Simulation summary

| Crystal | Case | Theory | Remark | Result |
|---|---|---|---|---|
| Na:HfO2 in the antipolar Pbca phase, 6.25 cation% Na, with compensating V_O on 4.69% of O sites | cell and ions relaxed to zero stress, single Hf30Na2O61 SQS cell | DFT-r2SCAN | not checked against measurements | theoretical electronic band gap (counting any defect levels) 4.54 eV |
| perovskite CaTiO3 with 2 Sr for Ca and 2 Hf for Ti in 8 formula units | one quasi-random cell, stress-free, space group Cc | DFT (LDA) | not checked against measurements | theoretical electronic band gap 2.68 eV |
| (Ca, Zr) co-substituted perovskite SrTiO3 (2 Ca on Sr sites and 2 Zr on Ti sites per 8 formula units) | SQS, no configurational averaging, zero stress, space group: P1 | DD-PBE0 on r2SCAN+rVV10 geometries | not checked against measurements | theoretical electronic band gap 4.10 eV |
| Li/Ta co-substituted AlN in the layered hexagonal phase, kept flat, with cation-site fractions of 12.5% and 12.5%, respectively | cell and ions relaxed to zero stress, single Al36Li6Ta6N48 SQS cell | DFT (LDA) | the same calculation in HSE06 missed its lab check | theoretical electronic band gap (counting any defect levels) 0.08 eV |
| antipolar orthorhombic (Pbca) ZrO2 with S on 6.25% of the anion sites | stress-free, Zr32O60S4 cell | HSE06 on r2SCAN+rVV10 geometries | not checked against measurements | theoretical electronic band gap (counting any defect levels) 3.57 eV |
| Sr/Zr co-substituted AlN in the layered hexagonal phase, kept flat, with cation-site fractions of 12.5% and 12.5%, respectively | cell and ions relaxed to zero stress, single Al36Sr6Zr6N48 SQS cell | DFT-r2SCAN | the same calculation in HSE06 missed its lab check | theoretical electronic band gap (counting any defect levels) 2.13 eV |
| HfO2 in the antipolar Pbca structure, dual-substituted on the cation sublattice with 6.25% La and 6.25% Nb | Hf28La2Nb2O64 SQS supercell, one configuration, matched to the polar phase's (001) plane at +2% biaxial strain, own lowest-energy orientation | HSE06 on r2SCAN+rVV10 geometries | not checked against measurements | theoretical electronic band gap (counting any defect levels) 4.40 eV |
| polar Pca2₁ Hf0.5Zr0.5O2 with cation-site fractions of 6.25% Y and 3.12% W | 0 GPa, one Zr15Hf14Y2WO64 quasirandom supercell, lowest of the unconstrained ferroelectric switching paths found, 32 formula units | HSE06 on r2SCAN+rVV10 geometries | the saddle is unconfirmed | theoretical electronic band gap (at the transition state) 4.50 eV |
| La-doped wurtzite ZnO with La on 4.17% of cation sites and charge-compensating vacancies on 2.08% of cation sites | σ = 0, Zn45La2O48 SQS (one configuration), homogeneous P reversal, wurtzite → h-BN-like → inverted wurtzite | HSE06 on r2SCAN+rVV10 geometries | - | theoretical electronic band gap (at the transition state) 2.71 eV |
| charge-compensated Gd-doped HfO2, space group Pbcn (No. 60), 6.25% cation-site doping, 1.56% of O sites vacant | Hf30Gd2O63 SQS supercell, one configuration, matched to the polar phase's (111) plane at +2% biaxial strain, own lowest-energy orientation | HSE06 on r2SCAN+rVV10 geometries | not checked against measurements; 4f levels left out | theoretical electronic band gap (counting any defect levels) 5.11 eV |
| polar orthorhombic (Pca21) ZrO2 with La on 12.5% of the cation sites and compensating vacancies on 3.12% of the O sites | clamped to the polar phase's (001) plane at +2% biaxial strain, in its own lowest orientation, one quasi-random Zr28La4O62 cell | HSE06 on r2SCAN+rVV10 geometries | not checked against measurements; the best-oriented polar phase is strongly distorted | theoretical electronic band gap (counting any defect levels) 5.26 eV |
| polar orthorhombic (Pca21) Hf0.5Zr0.5O2 with Ca on 6.25% of the cation sites and compensating vacancies on 3.12% of the O sites | clamped to the polar phase's (001) plane at +2% biaxial strain, in its own lowest orientation, one quasi-random Hf15Zr15Ca2O62 cell | HSE06 on r2SCAN+rVV10 geometries | not checked against measurements | theoretical electronic band gap (counting any defect levels) 5.10 eV |
| polar Pca2₁ Hf0.5Zr0.5O2 with cation-site fractions of 6.25% Zn and 6.25% W | cell and ions relaxed to zero stress, single Hf14Zr14Zn2W2O64 SQS cell | DFT-HSE06 | not checked against measurements | theoretical electronic band gap (counting any defect levels) 4.11 eV |
| tetragonal (P42/nmc) phase of HfO2 doped with Nd on 6.25% of cation sites, with 1.56% of the O sites vacant for charge compensation | Hf30Nd2O63 SQS supercell, one configuration, matched to the polar phase's (111) plane at -2% biaxial strain, own lowest-energy orientation | HSE06 on r2SCAN+rVV10 geometries | not checked against measurements; the tetragonal cell is distorted, and is tetragonal only on average; 4f levels left out | theoretical electronic band gap (counting any defect levels) 5.83 eV |
| vacancy-compensated layered hexagonal GaN (buckling fixed at zero, 18.8 cation% Mg, 6.25% of N sites vacant) | cell and ions relaxed to zero stress, single Ga39Mg9N45 SQS cell | DFT-PBEsol | the same calculation in HSE06 missed its lab check; a structure has almost no gap, so the k-mesh may be too coarse | theoretical electronic band gap (counting any defect levels) 0.00 eV |
| Y:Hf0.5Zr0.5O2 in the antipolar Pbca phase, 12.5 cation% Y, with compensating V_O on 3.12% of O sites | Hf14Zr14Y4O62 SQS supercell, one configuration, matched to the polar phase's (111) plane at 0% biaxial strain, own lowest-energy orientation | DFT-r2SCAN | not checked against measurements | theoretical electronic band gap (counting any defect levels) 4.26 eV |
| a (001) superlattice of anatase TiO2 and GeO2 | 2 and 1 cation planes in turn, stress-free, space group C2/c | DFT (LDA) | not checked against measurements | theoretical electronic band gap 2.46 eV |
| single-layer ZrSe2 stacked on polar single-layer Al2Se3 with the α-In2Se3 structure | 1×1-on-1×1 heterostructure, misfit strain in the polar layer, its tetrahedral side in contact, its dipole directed toward ZrSe2 | optB86b-vdW | not checked against measurements; rough, as the gap is nearly or fully closed; a negative gap means that bands overlap | theoretical electronic band gap 0.00 eV |
| tetragonal (P42/nmc) ZrO2 with S on 1.56% of the anion sites | stress-free, Zr32O63S cell | HSE06 on r2SCAN+rVV10 geometries | not checked against measurements | theoretical electronic band gap (counting any defect levels) 4.72 eV |
| (La, Sc) co-substituted perovskite BaTiO3 (4 La on Ba sites and 4 Sc on Ti sites per 8 formula units) | SQS (one configuration), zero-stress relaxation, space group Cc | DD-PBE0 on r2SCAN+rVV10 geometries | not checked against measurements | theoretical electronic band gap 4.29 eV |
| P21/c Hf0.5Zr0.5O2 with 3.12% of the cations replaced by Ca and 6.25% by Ta | cell and ions relaxed to zero stress, single Zr15Hf14Ta2CaO64 SQS cell | r2SCAN+rVV10 | not checked against measurements | theoretical electronic band gap (counting any defect levels) 4.12 eV |
| sphalerite-structure ZnO:(Na,Al) with 25 at.% Na and 25 at.% Al relative to all cations | cell and ions relaxed to zero stress, single Zn24Na12Al12O48 SQS cell | HSE06 on r2SCAN+rVV10 geometries | this method missed its lab check | theoretical electronic band gap (counting any defect levels) 2.20 eV |
| La-doped polar orthorhombic HfO2 (Pca2₁) with La on 6.25% of cation sites and charge-compensating vacancies on 1.56% of O sites | Hf30La2O63 SQS supercell, one configuration, matched to the polar phase's (001) plane at 0% biaxial strain, own lowest-energy orientation | r2SCAN+rVV10 | not checked against measurements | theoretical electronic band gap (counting any defect levels) 3.98 eV |
| ZrO2 in the tetragonal P42/nmc structure with Y replacing 6.25% of the cations and H replacing 3.12% of the anions | cell and ions relaxed to zero stress, single Zr30Y2O62H2 SQS cell | r2SCAN+rVV10 | not checked against measurements | theoretical electronic band gap (counting any defect levels) 4.38 eV |
| perovskite BaTiO3 with 1 Bi for Ba and 1 Li for Ba in 8 formula units | lowest arrangement found, stress-free, space group P4mm | DFT (LDA) | not checked against measurements | theoretical electronic band gap 1.89 eV |
| 1L-ZrSe2 on polar 1L-CuBiP2Se6 | √3×√3/1×1 supercell, twist angle 30°, polar layer strained to match, its polarization pointing toward ZrSe2, which is on its Cu side | optB86b-vdW | not checked against measurements | theoretical electronic band gap 0.38 eV |
| wurtzite AlN with Sr on 25% of the cation sites and Ti on 25% of the cation sites | stress-free, one quasi-random Al24Sr12Ti12N48 cell | HSE06 on r2SCAN+rVV10 geometries | this method missed its lab check | theoretical electronic band gap (counting any defect levels) 2.35 eV |
| Y:HfO2 in the antipolar Pbca phase, 6.25 cation% Y, with compensating V_O on 1.56% of O sites | Hf30Y2O63 SQS supercell, one configuration, matched to the polar phase's (111) plane at +1% biaxial strain, own lowest-energy orientation | HSE06 on r2SCAN+rVV10 geometries | not checked against measurements | theoretical electronic band gap (counting any defect levels) 5.55 eV |
| La-doped polar orthorhombic ZrO2 (Pca2₁) with La on 6.25% of cation sites and charge-compensating vacancies on 1.56% of O sites | Zr30La2O63 SQS supercell, one configuration, matched to the polar phase's (111) plane at -2% biaxial strain, own lowest-energy orientation | HSE06 on r2SCAN+rVV10 geometries | not checked against measurements | theoretical electronic band gap (counting any defect levels) 5.08 eV |
| Mg-doped polar orthorhombic HfO2 (Pca2₁) with Mg on 6.25% of cation sites and charge-compensating vacancies on 3.12% of O sites | (111) film, in-plane biaxial strain 0%, a single quasi-random Hf30Mg2O62 configuration, best (lowest) unconstrained path found for reversing P in 32 f.u. | HSE06 on r2SCAN+rVV10 geometries | - | theoretical electronic band gap (at the transition state) 5.94 eV |
| anatase-based superlattice with TiO2 and HfO2 layers parallel to the (100) plane | (m, n) = (3, 1) cation layers, stress σ = 0, space group P21/m | DD-PBE0 on r2SCAN+rVV10 geometries | not checked against measurements | theoretical electronic band gap 3.67 eV |
| In:HfO2 in the antipolar Pbca phase, 6.25 cation% In, with compensating V_O on 1.56% of O sites | Hf30In2O63 SQS supercell, one configuration, matched to the polar phase's (111) plane at -2% biaxial strain, own lowest-energy orientation | DFT-PBEsol | not checked against measurements | theoretical electronic band gap (counting any defect levels) 3.56 eV |